DFT results

compound	theory	remark	κAF(300 K) [W m⁻¹ K⁻¹]	thermal diffusivity D at T = 300 K [mm²/s]
glassy Ta2O5–TiO2–ZrO2 (24.2 mol% Ta2O5, 41 mol% TiO2, 34.8 mol% ZrO2)	r²SCAN+rVV10	a learned potential made the glass; this method failed its lab check; its conductivities tend to be low	0.880	0.357
amorphous Si70Zn24Al6 oxide	r²SCAN+rVV10	a learned potential made the glass; this method failed its lab check; its conductivities tend to be low	0.789	0.434
glassy Si0.95Al0.05O0.21N1.18	r²SCAN+rVV10	a learned potential made the glass; this method failed its lab check; its conductivities tend to be low	1.36	0.666
glassy TiO2–Bi2O3–PbO (72.2 mol% TiO2, 11.1 mol% Bi2O3, 16.7 mol% PbO)	r²SCAN+rVV10	a learned potential made the glass; this method failed its lab check; its conductivities tend to be low	0.755	0.323
glassy TiO2–SiO2–La2O3–HfO2 (64.5 mol% TiO2, 21.5 mol% SiO2, 7.5 mol% La2O3, 6.5 mol% HfO2)	r²SCAN+rVV10	a learned potential made the glass; this method failed its lab check; its conductivities tend to be low	0.930	0.385
glassy Al2O3–Ta2O5–HfO2–La2O3 (25.2 mol% Al2O3, 21.1 mol% Ta2O5, 37.4 mol% HfO2, 16.3 mol% La2O3)	r²SCAN+rVV10	a learned potential made the glass; this method failed its lab check; its conductivities tend to be low	0.744	0.322
amorphous Ge24As10Te42Se24	r²SCAN+rVV10	a learned potential made the glass; this method failed its lab check; its conductivities tend to be low	0.128	0.106
glassy Te83Se11Ge6	r²SCAN+rVV10	a learned potential made the glass; this method failed its lab check; its conductivities tend to be low	0.140	0.123
amorphous Ge59Ta31Zr5Te5 oxide	r²SCAN+rVV10	a learned potential made the glass; this method failed its lab check; its conductivities tend to be low	0.604	0.290
amorphous Zr55Ti45 oxide	r²SCAN+rVV10	a learned potential made the glass; this method failed its lab check; its conductivities tend to be low	1.09	0.420
glassy Te72Si28	r²SCAN+rVV10	a learned potential made the glass; this method failed its lab check; its conductivities tend to be low	0.109	0.103
glassy SiO2–La2O3 (79.5 mol% SiO2, 20.5 mol% La2O3)	r²SCAN+rVV10	a learned potential made the glass; this method failed its lab check; its conductivities tend to be low	0.641	0.334
amorphous Ti51Al31Nb18 oxide	r²SCAN+rVV10	a learned potential made the glass; this method failed its lab check; its conductivities tend to be low	1.13	0.450
glassy S39Ge22Sb20Se19	r²SCAN+rVV10	a learned potential made the glass; this method failed its lab check; its conductivities tend to be low	0.180	0.130
glassy Nb2O5–HfO2–Y2O3–ZrO2 (36.4 mol% Nb2O5, 39.4 mol% HfO2, 15.2 mol% Y2O3, 9.1 mol% ZrO2)	r²SCAN+rVV10	a learned potential made the glass; this method failed its lab check; its conductivities tend to be low	0.815	0.347
glassy Ge48Se27In13Te12	r²SCAN+rVV10	a learned potential made the glass; this method failed its lab check; its conductivities tend to be low	0.209	0.142
amorphous Ta61Al19Nb12Si8 oxide	r²SCAN+rVV10	a learned potential made the glass; this method failed its lab check; its conductivities tend to be low	0.663	0.310
glassy HfO2-SiO2-TiO2 (molar ratio 64:30:6)	r²SCAN+rVV10	a learned potential made the glass; this method failed its lab check; its conductivities tend to be low	0.664	0.290
glassy Hf0.73Si0.27O0.84N0.77	r²SCAN+rVV10	a learned potential made the glass; this method failed its lab check; its conductivities tend to be low	0.736	0.313
glassy Se59As28Ge8S5	r²SCAN+rVV10	a learned potential made the glass; this method failed its lab check; its conductivities tend to be low	0.146	0.109
glassy Al2O3–Ta2O5–HfO2 (28.9 mol% Al2O3, 27.3 mol% Ta2O5, 43.8 mol% HfO2)	r²SCAN+rVV10	a learned potential made the glass; this method failed its lab check; its conductivities tend to be low	0.777	0.329
glassy HfO2-SiO2 (molar ratio 83:17)	r²SCAN+rVV10	a learned potential made the glass; this method failed its lab check; its conductivities tend to be low	0.778	0.318
glassy Ge42Se30S28	r²SCAN+rVV10	a learned potential made the glass; this method failed its lab check; its conductivities tend to be low	0.201	0.139
glassy SiO2–MgO–TiO2 (56 mol% SiO2, 39 mol% MgO, 5 mol% TiO2)	r²SCAN+rVV10	a learned potential made the glass; this method failed its lab check; its conductivities tend to be low	1.05	0.486